Calculated properties

Within r2SCAN meta-GGA, vacancy-assisted Li migration in ZrB$_{2}$ [#191] (substitutional on the Zr site, paired with V_Zr) is found to have a QTAIM (Bader) net atomic charge of Li at the saddle point of 0.85 e, a μ(Li) at the transition state of 0 μ_B, a relaxation volume at the saddle point of -1.7 Å^3, a shortest Li-B interatomic distance at the saddle point of 2.28 Å and a shortest Li-Zr interatomic distance at the saddle point of 2.61 Å.
a bilayer of MoSSe (S-Mo-Se from the bottom) on MoSSe (Se-Mo-S from the bottom) in AbA AbA stacking (4 GPa out-of-plane compression, bottom-to-top site notation, anions capitalized) was studied in optB86b-vdW (remark: not checked against measurements; sensitive to the choice of valence shells), where its ΔE (ΔH under pressure) vs. AbA BcB stacking equals 211.33 meV per unit cell and its interlayer distance between facing atomic planes equals 3.265 Å.
Within r²SCAN on r²SCAN+rVV10 geometries, one H2O molecule in non-crystalline ZnSnO$_{3}$ (min.-energy site, 1 cell, d(center–nearest atom) = 2.42 Å in pristine glass, min. contact d(H···O) = 1.71 Å) (remark: not checked against measurements; a learned potential made the glass; for the intact gas, which may also react with the glass; the energy may include a settling of the glass; a lower site may be missing) is found to have a solution energy (relative to the free gas, negative if bound) of -0.28 eV.
the aqueous cleavage of the Ga-N bond of [Ga(OH)3-NH2]⁻ (a cluster model of GaN in an alkali) by F⁻ (3 additional explicit water molecules, 1 M etchant, pathway in which the metal first binds the incoming group) was studied in ωB97M-V/SMD//B3LYP-D4 (remark: this method missed its lab check; continuum solvation is poor at so high a charge; includes the metal's uptake of water; the metal may hold too few waters), where its G$_{rel}$ of the 1st TS (forming Ga–F bond, 25 °C, zero at separated reactants) equals 39.8 kJ/mol.
the reaction 9 Cu(acac)2(g) + 22 Al(CH3)3(g) → Cu9Al4(s) + 18 Al(acac)(CH3)2(g) + 30 CH3(g) (acac: acetylacetonate) was studied in RPBE//rev-vdW-DF2 (remark: this method missed its lab check, putting depositions too far uphill), where its electronic energy change of the reaction, ΔE equals 5.67 eV, its Gibbs free energy change at 200 °C for gaseous reactants and products each at 1 bar equals -5.56 eV, its Gibbs free energy change at 300 °C for gaseous reactants and products each at 1 bar equals -7.47 eV and its Gibbs free energy change at 400 °C for gaseous reactants and products each at 1 bar equals -9.37 eV.
MoF$_{5}$(ads) on Mo$_{3}$Si(110) (Si-term., 3.0 N(CH$_{3}$)$_{2}$/nm² preadsorbed) (1.35 nm² surface supercell) was studied in RPBE//rev-vdW-DF2 (remark: the same calculation in rev-vdW-DF2 missed its lab check on clean surfaces; the layer rearranges into a higher form than its reference, and a lower one may exist), where its adsorption energy ΔE$_{ads}$ (exothermic negative) equals -0.87 eV.
Within HSE06-D3(BJ)//r²SCAN+rVV10, the reaction Al* + F* + Hdmae(g) → Al(dmae)* + HF(g) (dmae = 2-dimethylaminoethoxide) at a top Al atom (originally bonded to 3 F and 3 O) on surface-fluorinated α-Al$_{2}$O$_{3}$(0001), 10.2 F nm⁻² (rebuilt surface, 1.37 nm² simulation cell) (remark: not checked against measurements; the surface has many rebuilt forms, and lower ones may exist) is found to have a reaction energy for uptake of the ligand of -2.34 eV.
an O vacancy in amorphous In-Si oxide (In:Si = 14:1) (Fermi level at the conduction band minimum, against ½O2) was studied in DD-PBE0 (remark: a learned potential made the glass; not checked against measurements), where its σ(E$_{f}$) over sites, q = +2 equals 0.71 eV.